[DFT-PBEsol] LaMg4Ba3 (P4/mmm), (1 1 0) face, 11.7-Å-thick slab: surface energy = 0.5 J/m2
[PET-MAD-S 1.6 (machine-learned potential)] Pd7Ag6 (R-3m), (10-11) surface, 13.3 Å film: surface energy = 1.2 J/m2
[DFT-PBEsol] Co3Ag (P-6m2), (11-20) surface, 6.4 Å film: surface energy = 1.9 J/m2
[DFT (r2SCAN)] GaRh3 (Pm-3m), (1 1 1) face, 8.8-Å-thick slab: surface energy = 1.6 J/m2